Mn impurity at the bcc-Mo Σ11(113)[1-10] STGB (substitutional at a Mo site 1.5 Å from the GB plane, one solute per 0.99 nm²) was studied in DFT (r2SCAN) (remark: this method missed its lab check), where its segregation energy from a substitutional site in bulk Mo (negative if bound) equals -0.28 eV.